Compound; Case; Theory; Ba-137 NQCC [MHz]; Local spin population from Voronoi analysis [electrons]
baddeleyite-type HfO2; defect pair of Ba replacing Hf and W replacing Hf (BaHf–WHf), charge -1, spin 1/2, about C1 symmetry, nucleus: Ba with 8 O at 2.36 to 3.36 Å, part of the defect, 3.69 Å from the atom with the most spin; PBEsol on HSE06 geometries; 110; -0.001